C on O's site next to Sc on Hf's site in HfZrO4 (space group Pc) (polar orthorhombic phase, Hf and Zr in alternate (001) planes, charge +1, on the O site with 2 Hf at 2.04 to 2.13 Å and 1 Zr at 2.17 Å) was studied in r2SCAN meta-GGA (remark: the ground state's spin is unsure), where its q_Bader(O) for one atom 1.8 Å from the defect center equals -1.23 e, its q_Bader(O) for one atom 2.3 Å from the defect center equals -1.33 e, its q_Bader(O) for one atom 2.4 Å from the defect center equals -1.19 e, its average Bader charge of 2 O atoms 2.6 Å from the defect center equals -1.33 e, its q_Bader(Hf) for one atom 2.8 Å from the defect center equals 2.60 e and its q_Bader(O) for one atom 3.0 Å from the defect center equals -1.33 e. Within r2SCAN on r2SCAN+rVV10 geometries, a surface O atom (bonded to 2 Si, and to Al of the adsorbate; 1.3 Å below the adsorbate-free surface's top heavy atom) beside intact adsorbed AlMe2(OiPr) on (101) face of alpha-cristobalite (SiO₂) bearing 4.9 fluorine atoms per square nanometer (surface coverage 0.61 nm⁻²) is found to have an initial-state Bader charge of O (no core hole) of -1.64 e and a QTAIM charge of O in the presence of the core hole, including the hole's charge of -0.94 e.